Simulation summary

compound, space group, case, functional, remark, result
titanium carbide (TiC), No. 225, "Mn diffusion via vacancies, substitutional on the C site, paired with V_C", r²SCAN, -, Bader atomic charge of manganese in the transition-state configuration 0.10 e; magnetic moment of Mn at the transition state 0.86 Bohr magnetons; defect relaxation volume in the saddle-point configuration 14.8 Å^3; minimum Mn-C distance at the transition state 1.91 Å; minimum Mn-Ti distance at the transition state 2.01 Å
"thermal ALD of RuSi on Ru/Si-terminated CsCl-type RuSi(110) from [RuCl2(CO)3]2, then SiH2Cl2", -, "doses: 10 Pa for 2 s then 100 Pa for 10 s, with 5 s purges", a mean-field microkinetic model on rev-vdW-DF2 (worse than guessing on published processes), "this model missed its lab check; growth from the precursor alone may be false; the model has no sink for the precursor's carbon, so any that stays limits growth; some by-products' volatility is assumed; unlimited, CVD-like growth from an endless supply of gas, off the film's composition; the amount may depend on the film's assumed reach; the outcome rests on a by-product's vapour pressure, which is very unsure", net areal density of Ru atoms added per cycle at 400 °C 71 atoms/nm²; net areal density of Si atoms added per cycle at 400 °C 110 atoms/nm²
α-quartz silica, No. 154, "C-O pair (C_Si–O_i), charge -1, spin 1/2, about C1 symmetry, nucleus: Si with 5 O at 1.64 to 1.84 Å, 1.64 Å from the atom with the most spin", r2SCAN on HSE06 geometries, this charge is never the stable one, N↑ − N↓ in the atom's Voronoi cell -0.018 electrons
the reaction SiClN(C(CH3)(NCH(CH3)2))(CH(CH3)2)* → iPr-amd* + SiCl* on Ni/Si-terminated NiSi(111), -, "iPr-amd: N,N'-diisopropylacetamidinate", harmonic transition-state theory on optB88-vdW//rev-vdW-DF2, the same calculation in rev-vdW-DF2 missed its lab check on barriers; the surface itself rearranges, decadic logarithm of the forward rate coefficient in s⁻¹ at 200 °C 5.0; decadic logarithm of the forward rate coefficient in s⁻¹ at 300 °C 6.6; decadic logarithm of the forward rate coefficient in s⁻¹ at 400 °C 7.7
interstitial B segregated to the B20 CoSi(001)/TiN(111) interface with Ti termination of the TiN, -, "most stable interstitial site, solute density one per 1.15 nm², cells matched 6:15 at the surfaces, in-plane twist 0°, TiN strains 1.5% and -2.4%", r²SCAN, "not checked against measurements; an idealized interface, with no sites tried inside the TiN; the host has moments that may be an artifact; the interface was relaxed in a higher electronic state", segregation energy relative to an interstitial site in bulk CoSi (negative = favourable) -2.90 eV
Ru(Me-amd)2(CO) adsorbed on Ru(10-11), -, "Me-amd: N,N'-dimethylacetamidinate", optB88-vdW//rev-vdW-DF2, the same calculation in rev-vdW-DF2 missed its lab check, "formation energy referenced to solid Ru and gas-phase CH4, NH3, H2O and H2 6.03 eV"
Co(CH3N(CH2)CH2CH2N(CH3)CH3)Cl2 adsorbed on the Al/Co-terminated CoAl(110) surface, -, -, rev-vdW-DF2, -, r(C–H) within the adsorbate 1.19 Å; longest Co–N bond in the adsorbed species 2.22 Å; longest C–N bond in the adsorbed species 1.52 Å; d(C–C) in the adsorbate 1.51 Å; longest Co–Cl bond in the adsorbed species 2.44 Å
[Co(C4H4O6)(H2O)3]⁰(aq), -, "octahedral, quartet, ligand bound by 1 alcohol OH and 2 carboxyl O, protonated at alcohol O and coordinated alcohol O; ligand, in any protonation state: L-tartrate", B3LYP-D4/C-PCM with no outer waters, -, internuclear distance between the most positively charged H and the O bonded to it 0.971 Å; ZPVE 434.8 kJ/mol; coordination number of Co 6
LaRu4Sb12, No. 204, DFT-r2SCAN optimised crystal structure, LAK + Boltzmann transport with a constant mean free path, the same calculation in r2SCAN missed its lab check, "normal Hall coefficient at 295 K (low field, negative for n-type conduction) 16.1 ×10⁻¹⁰ m³/C"
m-HfO2(-111) (clean), -, "reaction Hf(NMe2)4 → Hf(NMe2)3* + NMe2* (dissociative adsorption), A = 1.31 nm² per surface cell", RPBE//r2SCAN+rVV10, not checked against measurements, "adsorption energy of the reactant before it reacts (negative values mean binding) -0.06 eV; reaction energy relative to the separated reactants, product at the best site found -0.43 eV"
IrSi, Pnma, O trapped at a vacancy of Ir, RPBE on rescaled r2SCAN geometries, not checked against measurements, log₁₀(N_vac/N_host) for a trapped O fraction of 0.5 at T = 100 °C -30.2; log₁₀(N_vac/N_host) for a trapped O fraction of 0.5 at T = 400 °C -16.7; log₁₀(N_vac/N_host) for a trapped O fraction of 0.5 at T = 800 °C -10.4
gaseous GeCl3(StBu), -, name: (tert-butanethiolato)trichlorogermane, ωB97M-V//ωB97X-D3(BJ), -, S 3p component of the MO emptied upon vertical ionization 85 %; Cl 3p component of the MO emptied upon vertical ionization 5 %; C 2p component of the MO emptied upon vertical ionization 5 %; rms radius of the hole orbital for vertical ionization 1.6 Å